Br6 Cd1 Rb1 Ru1 in C2 / r2SCAN+rVV10 / V/N 33 A^3/atom
K1 Na3 O12 Pa4 in Im-3 / r2SCAN / protactinium electric field gradient (EFG) asymmetry parameter 0.00 / Vzz(O) -0.126 ×10²¹ V/m² / oxygen electric field gradient (EFG) asymmetry parameter 0.07 / magnitude of the O quadrupole coupling constant 0.078 MHz / highest pure quadrupole resonance frequency of oxygen 0.023 MHz
Na4HgTl3 in P-4m2 / r2SCAN / density of states at the Fermi energy 0.23 per eV per atom
CsAgIn2Br8 in P-3 / r2SCAN+rVV10 / average atomic basin volume of cesium from Bader analysis 40.7 Å3 / average atomic basin volume of silver from Bader analysis 19.7 Å3 / average atomic basin volume of indium from Bader analysis 19.2 Å3 / average atomic basin volume of bromine from Bader analysis 38.0 Å3
Ge1 Sn5 Te7 in C2/m / r2SCAN+rVV10 / n(Te 5s) per atom summed over filled states 1.8 / occupied Te 5s band center relative to the Fermi level -11.28 eV / n(Te 5p) per atom summed over filled states 4.2 / occupied Te 5p band center relative to the Fermi level -2.79 eV
TbCd3 in Cmcm / r2SCAN (remark: metallic, and in good metals electrons carry most of the heat) / Pugh's ratio B/G 2.61 / speed of longitudinal sound waves 3.30 km s⁻¹ / transverse sound velocity 1.66 km s⁻¹ / average speed of sound 1.86 km s⁻¹ / T_Debye 194 K / minimum lattice thermal conductivity 0.45 W/(m·K)
Tl2BaP4O12 in I-4 / r2SCAN / E_hull 0.0 meV atom⁻¹ / atomisation energy per atom 5.18 eV per atom / crystal density 4.57 g/cm³ / E_form (SOC) -2.324 eV per atom
MgAg14Al in Amm2 / r2SCAN / density of states at the Fermi energy 0.33 per eV per atom
C7H12O10SZn in Cc / r2SCAN+rVV10 / distance between the nearest hydrogen and oxygen atoms 0.98 Å / distance between the nearest hydrogen and carbon atoms 1.08 Å / distance between the nearest carbon and oxygen atoms 1.27 Å / dNN(C–C) 1.38 Å / distance between the nearest oxygen and sulfur atoms 1.46 Å / distance between the nearest zinc and oxygen atoms 2.05 Å
C1 Co3 Y1 in Pm-3m / r2SCAN / computed energy band gap 0.0 eV
Ac5 Mo2 O12 in C2/m / r2SCAN+U / magnitude of the Mo spin magnetic moment with spin-orbit coupling 0.86 Bohr magnetons
B1 Ni1 Rh2 Y1 in P4/mmm / r2SCAN / R at λ = 450 nm 51 % / R at λ = 550 nm 60 % / R at λ = 633 nm 61 % / R at λ = 650 nm 60 %
Sc6Ga2C in Fm-3m / r2SCAN / n(C 2p) per atom summed over filled states 3.4 / occupied C 2p band center relative to the Fermi level -3.26 eV
Co6 V1 Zn5 in Cmmm / r2SCAN / ρ × λ (worst axis) 35.2 ×10⁻¹⁶ Ω m²
sphene (CaTiSiO5) in C2/c / r2SCAN / r2SCAN Eg w/o SOC 3.47 eV
Ac2 O6 U1 in Immm / r2SCAN + SOC / spin splitting of the valence band 0.00 meV / linear-in-k valence-band spin-splitting parameter 0.00 eV Å / conduction band spin-splitting energy 0.00 meV / CB spin-splitting coefficient α 0.00 eV Å